Simulation summary

We ran rev-vdW-DF2 on MoBr2F2 [Cmmm] and found that its ΔEf is -1.44 eV atom⁻¹.

We ran HSE06 on BeGeN2 [P-4m2] and found that its ΔEf is -0.68 eV atom⁻¹.

When BaLaON [Cc] is calculated with r2SCAN+rVV10, the ΔEf is -2.14 eV atom⁻¹.

When KTe [Cmcm] is calculated with r2SCAN+rVV10, the ΔEf is -0.98 eV atom⁻¹.

We ran PBE on SrRuSi3 [I4mm] and found that its ΔEf is -0.44 eV atom⁻¹.

When Tc5SiB2 [I4/mcm] is calculated with PBEsol, the ΔEf is -0.36 eV atom⁻¹.

When MoAs2Te2 [P3m1] is calculated with HSE06, the ΔEf is -0.20 eV atom⁻¹.

When MoAl5 [P6322] is calculated with r²SCAN, the ΔEf is -0.27 eV atom⁻¹.

We ran r2SCAN+rVV10 on BS4 [I41/amd] and found that its ΔEf is -0.10 eV atom⁻¹.

When Nb2HTe4 [R3m] is calculated with PBE, the ΔEf is -0.46 eV atom⁻¹.

We ran r2SCAN+rVV10 on Y2O2Te [I4/mmm] and found that its ΔEf is -3.30 eV atom⁻¹.

We ran r2SCAN+rVV10 on TlSn2Te3 [P-3m1] and found that its ΔEf is -0.30 eV atom⁻¹.

We ran r2SCAN+rVV10 on NaCl-type ThN and found that its ΔEf is -1.80 eV atom⁻¹. In experiments on it, the formation enthalpy is -93.5 kcal/mol (single crystal, 298 K).

We ran r²SCAN on BeAl2S4 [I-42m] and found that its ΔEf is -1.25 eV atom⁻¹.

We ran r2SCAN+rVV10 on HgPdCl6 [P42/m] (spin-unpolarized) and found that its ΔEf is -0.70 eV atom⁻¹.

We ran r2SCAN+rVV10 on oldhamite (CaS) and found that its ΔEf is -2.48 eV atom⁻¹. In experiments on it, the formation enthalpy is -482 kJ/mol (cubic).

We ran PBEsol on HfTiInC [P63mc] and found that its ΔEf is -0.74 eV atom⁻¹.

When HoIn3Te4 [R-3m] is calculated with r²SCAN, the ΔEf is -0.74 eV atom⁻¹.

When Mg2MnAs2 [P-3m1] is calculated with r2SCAN+rVV10, the ΔEf is -0.56 eV atom⁻¹.

When LiYCu2As2 [P-3m1] is calculated with r²SCAN, the ΔEf is -0.82 eV atom⁻¹.

When rhombohedral Ni3Se2 [R32] is calculated with r²SCAN, the ΔEf is -0.29 eV atom⁻¹. When it is measured, the formation enthalpy is -179.5 kJ/mol (298.15 K, direct reaction calorimetry).

We ran r²SCAN on Li2NiSn [F-43m] and found that its ΔEf is -0.32 eV atom⁻¹.

We ran rev-vdW-DF2 on SnICl [Pmn21] and found that its ΔEf is -0.84 eV atom⁻¹.

We ran rev-vdW-DF2 on GaTeI [P21/c] and found that its ΔEf is -0.39 eV atom⁻¹.